With r2SCAN+rVV10, we obtain for Y$_5$SbTe$_5$ (space group C2/m, No. 12) a free-carrier plasma energy without interband screening of 3.39 eV, a smallest eigenvalue of the unscreened plasma frequency tensor of 2.97 eV, an energy of the lowest plasmon mode of 1.27 eV, a transparency window width above the plasmon energy of 0.36 eV, a solar absorptivity of the opaque material of 66 % and a luminous transmittance of a 10 nm thick film of 64 %.